Simulation summary

CuAu-I ordered InGaAs2, complex formed by an indium vacancy and a tellurium-on-arsenic substitution (V_In–Te_As), In and Ga in alternate (001) planes (the real alloy is mostly random), charge -2, atom: As with 2 Ga at 2.45 to 2.46 Å and 1 In at 2.61 Å, 2.2 Å from the defect by r2SCAN => ground-state Bader charge of As -0.53 e, change in As Bader charge relative to the perfect crystal 0.16 e